When NiAs-type niobium(II) sulfide in P63/mmc is calculated with vdW-DF2 (remark: doubtful: it relaxed to a cell whose proportions differ from the given one's by over 8%), the bulk modulus is 129 GPa.

When hexagonal HfC (hafnium(IV) carbide) in P63/mmc is calculated with RPBE, the density of states within about 0.2 eV of the Fermi level is 0.087 states/eV per atom.

We ran GGA-PBE on cubic AlCu in Pm-3m and found that its density of states within about 0.2 eV of the Fermi level is 0.323 states/eV per atom and its mean Fermi velocity is 8.847 10⁵ m/s.

When tetragonal Pb2ZrTiO6 (lead zirconate titanate 50/50) in P4mm is calculated with GGA-PBEsol, the lattice constant a is 3.994 Å, the lattice constant c is 8.414 Å, the density is 8.035 g/cm³, the mean distance to the nearest neighbour is 2.066 Å, the shortest distance from O to its first shell of neighbours is 1.776 Å and the longest distance from O to its first shell of neighbours is 2.051 Å.

We ran GGA-PBE on Ge3Si3N8 in R3 and found that its electron effective mass is 0.34 m_e.

We ran LDA on rhombohedral Na2Mn3VO8 in R-3m (under an applied pressure of 8 GPa) and found that its calculated band gap is 0.00 eV.

We ran HSE06@PBE on AlGaB4N6 in Pm and found that its calculated smallest direct gap is 4.275 eV.

We ran PBE+U on tetragonal NaKNiF4 in I4mm (+2.4% biaxial strain in (001), no Poisson relaxation) and found that its magnetic moment is 0.29 μB/atom.

When a 2D sheet of HfVSe4 (under an in-plane biaxial strain of +1%) is calculated with GGA-PBEsol, the magnetic moment is 0.19 μB/atom.

We ran GGA-PBE on trigonal La2S2Te in P-3m1 and found that its electron effective mass is 0.67 m_e.

When CSi7 in P-4m2 is calculated with GGA-PBE, the calculated band gap is 0.00 eV.

When cubic CdNi2O4 in Fd-3m ((001)-layered antiferromagnetic order) is calculated with WC, the density of states within about 0.4 eV of the Fermi level is 0.505 states/eV per atom, the spin polarisation near the Fermi level is 16.68 % and the largest spin moment on one atom is 1.043 μB.